Computed values

## monoclinic Y3Sc4N7 (space group C2/m)
r2SCAN results
formation energy from the elements: -2.08 eV/atom

## cubic NiCu2 (space group Fm-3m)
PBE results
remark: doubtful: it includes the strain energy of another functional's geometry
formation energy from the elements: 0.46 eV/atom

## Mg3Cd (space group P63/mmc)
PBE results
formation energy from the elements: -0.08 eV/atom
lab value: formation enthalpy -22.6 kJ/mol for Mg3Cd (298 K)

## tetragonal ZrGeO4 (space group I-4m2)
PBEsol results
remark: doubtful: it includes the strain energy of another functional's geometry
formation energy from the elements: -2.52 eV/atom

## orthorhombic BaCaSr2Zr4O12 (space group Imm2)
PBEsol results
formation energy from the elements: -3.34 eV/atom

## orthorhombic TaTiCo6Al4 (space group Pmm2)
PBE results
formation energy from the elements: -0.51 eV/atom

## cubic Y2O3 (space group Ia-3)
SevenNet-l3i5+D3(BJ) (machine-learned potential) results
formation energy from the elements: -3.63 eV/atom
lab value: formation enthalpy -1900 kJ/mol (298 K)

## rock-salt YAs (space group Fm-3m)
PBEsol results
remark: doubtful: it includes the strain energy of another functional's geometry
formation energy from the elements: -1.57 eV/atom
lab value: formation enthalpy -77.4 kcal/mol (NaCl structure)

## Ge2AsP, sheet
PET-OMAD-S (machine-learned potential) results
formation energy from the elements: 0.01 eV/atom

## skippenite (Bi2Se2Te) (space group R-3m)
r2SCAN+D3(BJ) results
formation energy from the elements: -0.35 eV/atom
lab value: formation enthalpy -128 kJ/mol

## HfRe2S3Se3, sheet
MACE-MPA-0 (machine-learned potential) results
formation energy from the elements: -0.59 eV/atom

## monoclinic TiSnS4 (space group P2/m), 2D form, 1L
PBE+D3(BJ) results
formation energy from the elements: -0.80 eV/atom

## ferroelectric LiNbO3
PBEsol results
formation energy from the elements: -2.63 eV/atom
lab value: formation enthalpy -1365.2 kJ/mol (hexagonal, 298 K)

## orthorhombic MnFe2Ni3 (space group Pmmm)
PBEsol results
formation energy from the elements: -0.01 eV/atom

## cubic Al4As3P (space group P-43m)
PBE results
remark: doubtful: it includes the strain energy of another functional's geometry
formation energy from the elements: -0.52 eV/atom

## rhombohedral InGaAsSb (space group R3m)
PW91 results
remark: doubtful: it includes the strain energy of another functional's geometry
formation energy from the elements: -0.21 eV/atom